Simulation summary

wurtzite ZnO:Na (8.33% of cation sites) with compensating O vacancies (4.17% of O sites), zero stress, single Zn₄₄Na₄O₄₆ SQS, homogeneous polarization switching via the nonpolar h-BN-like phase by HSE06 on r²SCAN+rVV10 geometries => calculated band gap (at the transition state) 2.19 eV
2H-AlN, S on the N site complexed with Zr on the Al site, charge -1, spin 1/2, about C1 symmetry, nucleus: Zr with 4 N at 2.13 to 2.50 Å and 1 S at 2.42 Å, part of the defect and with the most spin by r²SCAN on HSE06 geometries (remark: hardly checked against measurements for such a metal; the ground state is unsure; the orbital term is left out, and may be large; the isotropic part lacks core polarization; in a test radical the isotropic part was over 25% off the all-electron value) => axial ⁹¹Zr hyperfine coupling b (A∥ = a + 2b) 10.1 MHz
a-InGaZnO (In:Ga:Zn = 10:1:1), In atom (bonded to 6 O; 2.63 Å from the defect) at interstitial H (charge -1; as a hydroxyl; nearest metals Zn at 2.5 Å, In at 2.6 Å, In at 2.8 Å, In at 2.9 Å and In at 3.3 Å) by r2SCAN (remark: not checked against measurements; a learned potential made the glass; it may ionize in a larger cell; metals trap two of the electrons, and in HSE06 such forms are almost never as stable as charge +1; without the cell's charged background, about 0.2 eV higher per unit of positive charge; with the core hole its sign may differ) => initial-state In 1s binding-energy shift (relative to its element's mean in the defect-free film) -0.09 eV, initial-state In 1s binding-energy shift (relative to the same atom without the defect) 0.15 eV
AlAs [F-43m, No. 216], magnesium on the aluminum sublattice at the As-core 90° Shockley partial dislocation, Burgers vector 1/6⟨112⟩, line along ⟨110⟩, glide plane (111), core structure: glide set, with the double-period reconstruction, one defect per 16.1 Å of line by r2SCAN => distance from Mg to its nearest atom (at the core, charge -1) 2.56 Å, Löwdin charge of Mg (at the core, charge -1) 1.44 e, distance of its best site from the core's centre (charge -1) 0.8 Å, excess Voronoi volume of its best site in the clean core (charge -1) 2.6 %
aqueous-phase reaction of F⁻ with the aluminum silicate model cluster SiF₃–OAl(OH)₂(H₂O) that breaks the Si–O bond, plus 3 explicit H2O, etchant conc. 1 M, proceeding associatively on a path other than the lowest found by r²SCAN-D4/SMD//B3LYP-D4 (remark: this method missed its lab check; the metal has fewer neighbors than in many solids, so may react far more easily than its film; the metal may hold too few waters; forms with a further bridge, which can be much lower, were left out) => Gibbs energy barrier at 25 °C (largest rise from the reactants or any minimum reached first) 39.4 kJ/mol
bare (0001) face of alpha-phase Al₂O₃, ligand transfer O* + Hacnac → O-H* + acnac* (acnac = 4-iminopent-2-en-2-olate), which hands acnac to a top Al atom (originally bonded to 3 O), A = 1.37 nm² per surface cell by r²SCAN+rVV10 (remark: not checked against measurements) => adsorption energy before reaction (negative if bound) -2.55 eV, reaction energy (from the separated reactants to the product) -2.93 eV, reaction energy (from the separated reactants to the product, in the surface's lowest form found) -3.15 eV
gas-phase dissociative electron attachment e⁻ + Fe(acac)3 → Fe(acac)2 + acac⁻, acac: acetylacetonato by r²SCAN-D4//ωB97X-D3(BJ) (remark: not checked against measurements) => thermochemical threshold energy at 0 K -0.25 eV
first transition state in the aqueous cleavage of the Ti-O bond of Ti(OH)3-OTi(OH)3 (a cluster model of TiO2) by two HF, 3 further explicit waters, etchant at 1 mol/L, its parts already together, a path on which the metal first binds the new group; at this point: Ti-F forms by ωB97M-V/SMD//B3LYP-D4 => Ti-F Wiberg bond order (forming bond) 0.08